First-principles data

| Crystal | Symmetry | Case | Method | Remark | Result |
|---|---|---|---|---|---|
| Mg$_{6}$SeS$_{5}$ | C2/m | Al$_{\mathrm{Mg}}$, Wyckoff 8j, x = 0.24, y = 0.33, z = 0.75 | r2SCAN with HSE06 band edges | - | zero phonon line (hole capture at charge 0) 3.26 eV; relaxation energy (hole capture at charge 0) 0.62 eV; mean phonon energy (hole capture at charge 0) 34 meV; lower bound on the Huang Rhys factor (hole capture at charge 0) 18.3; classical barrier to nonradiative capture (hole capture at charge 0) 2.83 eV; emission peak if radiative (hole capture at charge 0) 2.64 eV |
| MgCdO2 | R-3m | (10-17) surface, ending in half a plane of O over Mg, from the bulk band edges | r2SCAN | - | electron affinity 3.78 eV |
| BaSe$_{2}$ | C2/c | P$_{\mathrm{Se}}$ | r2SCAN+rVV10 with HSE06 band edges | - | emission width at 300 K (hole capture at charge -1) 0.38 eV |
| MoSi | P4/nmm | (100) slab, MoSi termination above MoSi | r2SCAN | - | tensile surface stress averaged over directions 2.3 N/m |
| CaAuAl$_{4}$Ge$_{2}$ | R-3m | (10-11) slab, Ca termination above Al and, on the other side, Al termination above Ge | r2SCAN | - | mean surface energy 1.16 J/m²; mean tensile surface stress averaged over directions 0.6 N/m |
| UO$_{2}$(OH)$_{2}$ | Cmce | (001) slab, OH termination above O | r2SCAN+rVV10 | - | outer atoms move out from slab middle (H) 0.09 Å; outer atoms move out from slab middle (O) 0.03 Å |
| MgAl$_{2}$S$_{4}$ | R-3m | Gd$_{\mathrm{Mg}}$ | HSE06 | 4f levels left out | transition level above valence band (+1/-1) 2.52 eV; transition level below conduction band (+1/-1) 0.46 eV |
| InTe | R-3m | As$_{\mathrm{Te}}$ | r2SCAN+rVV10 with HSE06 band edges | - | transition level above valence band (0/-1) 0.03 eV; transition level below conduction band (0/-1) 0.93 eV |
| WC-type NbN | - | dilute Sn impurity | r2SCAN | it replaces Nb | heat of solution at saturation 3.73 eV; change of volume 4.4 Å³ per solute atom |
| InGaZnO4 | P2/m | Al on Zn's site next to a vacancy of Ga, an ordered alloy | HSE06 | the host may rearrange around Al_Zn–v_Ga(+1); Al_Zn–v_Ga can rearrange into a lower defect | net spin moment (charge +1) 1 μB |
| YPd$_{3}$S$_{4}$ | Pm-3n | (111) slab, a half-occupied layer of Y termination above Pd$_{3}$S$_{4}$ | r2SCAN | - | tensile surface stress averaged over directions 1.4 N/m |
| Hf2NbSb | P4/mmm | (100) surface, ending in half a plane of NbSb over 2 Hf | r2SCAN | - | tensile surface stress averaged over directions 1.5 N/m |
| CsLiHgS$_{2}$ | Cmme | Cs$_{\mathrm{Hg}}$ | r2SCAN+rVV10 with HSE06 band edges | - | transition level above valence band (0/-1) 2.00 eV; transition level below conduction band (0/-1) 1.49 eV |
| chalcopyrite CuAlS2 | I-42d | interstitial S | DD-RSH-CAM | further charges may be stable | transition level above valence band (+1/0) 0.95 eV; transition level below conduction band (+1/0) 2.99 eV; transition level above valence band (0/-2) 2.90 eV; transition level below conduction band (0/-2) 1.04 eV |
| CuPO$_{3}$F | P-1 | (111) slab, OF termination above Cu, from the bulk band edges | HSE06 | - | electron affinity 4.44 eV |
| LiMg$_{2}$InSe$_{4}$ | Pmn2$_{1}$ | Zn$_{\mathrm{In}}$ | r2SCAN+rVV10 with HSE06 band edges | further charges may be stable | unpaired electrons (charge 0) 1; unpaired electrons (charge -1) 0.00 |
| alpha-Rh$_{2}$As | - | (111) slab, Rh termination above As | r2SCAN | - | surface energy 1.56 J/m2 |
| monoclinic HfO2 | P21/c | Ba on Hf's site next to Sn on Hf's site | r2SCAN | some electrons of Ba_Hf–Sn_Hf(-4) may be the host's own; the host may rearrange around Ba_Hf–Sn_Hf(-4) | transition level above valence band (-2/-4) 4.20 eV |
| Fe$_{3}$Co$_{2}$Al$_{3}$ | R3m | (10-11) slab, Al termination above Co, Al, Fe and Al | r2SCAN | - | work function 4.29 eV |
| SrAl$_{2}$H$_{2}$ | P-3m1 | (10-11) slab, H termination above Al | r2SCAN | - | tensile surface stress averaged over directions 0.0 N/m |
| Sr3Ag2Al7 | R-3m | (10-11) surface, ending in half a plane of Sr over Al, Sr and Ag | r2SCAN | - | tensile surface stress averaged over directions 1.0 N/m |
| Ga$_{2}$SiSe | I-42d | Pm$_{\mathrm{Ga}}$ | HSE06 | 4f levels left out | transition level above valence band (+2/0) 0.43 eV; transition level below conduction band (+2/0) 1.33 eV |
| BaTi$_{0.75}$Nb$_{0.25}$O$_{3}$ | Pm-3m | configurationally random alloy | r2SCAN | - | volume 13.0 Å³/atom |
| PrSiP3 | Pna21 | (110) surface, ending in Pr over P, Pr, SiP, SiP2, P, Si, 4 P, P and PrP2, from the bulk band edges | r2SCAN | 4f levels left out | ionization energy 4.41 eV |